Computed values

At the an optimally tuned hybrid (PBE-based) level, CsSbSe2 in P2_1/c shows a short-range HFX fraction α_SR (tuned) of 28.9 % and a Wannier function spread (tuning orbital) of 2.82 Å².
At the an optimally tuned hybrid (PBE-based) level, LaGeBO5 in P31 shows a short-range HFX fraction α_SR (tuned) of 28.6 % and a Wannier function spread (tuning orbital) of 1.07 Å².
According to an optimally tuned hybrid (PBE-based), La3SbS6 in Cmc21 has a short-range HFX fraction α_SR (tuned) of 24.6 % and a Wannier function spread (tuning orbital) of 2.57 Å².
According to an optimally tuned hybrid (PBE-based), realgar (As4S4) in P21/c has a short-range HFX fraction α_SR (tuned) of 26.0 % and a Wannier function spread (tuning orbital) of 2.11 Å².
According to an optimally tuned hybrid (PBE-based), GeSCl2 in Pnna has a short-range HFX fraction α_SR (tuned) of 32.5 % and a Wannier function spread (tuning orbital) of 1.76 Å².
At the an optimally tuned hybrid (PBE-based) level, In2SeS2 in I4_1md shows a short-range HFX fraction α_SR (tuned) of 34.5 % and a Wannier function spread (tuning orbital) of 2.30 Å².
At the an optimally tuned hybrid (PBE-based) level, scheelite-type silver(I) perrhenate shows a short-range HFX fraction α_SR (tuned) of 41.7 % and a Wannier function spread (tuning orbital) of 0.78 Å².
At the an optimally tuned hybrid (PBE-based) level, Zn2InSbO6 in R3 shows a short-range HFX fraction α_SR (tuned) of 24.4 % and a Wannier function spread (tuning orbital) of 1.02 Å².
According to an optimally tuned hybrid (PBE-based), BaSr4Au2O8 in I4/mmm has a short-range HFX fraction α_SR (tuned) of 22.6 % and a Wannier function spread (tuning orbital) of 1.26 Å².
At the an optimally tuned hybrid (PBE-based) level, RaAg2GeS4 in I-42m shows a short-range HFX fraction α_SR (tuned) of 28.8 % and a Wannier function spread (tuning orbital) of 2.51 Å².
According to an optimally tuned hybrid (PBE-based), Cu2ZnSiSe2S2 in P1 has a short-range HFX fraction α_SR (tuned) of 25.3 % and a Wannier function spread (tuning orbital) of 4.03 Å².
At the an optimally tuned hybrid (PBE-based) level, CaZn2N2 in P-3m1 shows a short-range HFX fraction α_SR (tuned) of 16.2 % and a Wannier function spread (tuning orbital) of 2.65 Å².
At the an optimally tuned hybrid (PBE-based) level, CaBi2Ta2O9 in Cmc21 shows a short-range HFX fraction α_SR (tuned) of 26.1 % and a Wannier function spread (tuning orbital) of 1.14 Å².
According to an optimally tuned hybrid (PBE-based), SrGeO2 in Pmmn has a short-range HFX fraction α_SR (tuned) of 30.7 % and a Wannier function spread (tuning orbital) of 2.99 Å².
According to an optimally tuned hybrid (PBE-based), BaZn(CN2)2 in Pbca has a short-range HFX fraction α_SR (tuned) of 32.5 % and a Wannier function spread (tuning orbital) of 3.74 Å².
According to an optimally tuned hybrid (PBE-based), dipotassium tetrabromozincate (K2ZnBr4) in P2_1/m has a short-range HFX fraction α_SR (tuned) of 49.3 % and a Wannier function spread (tuning orbital) of 1.78 Å².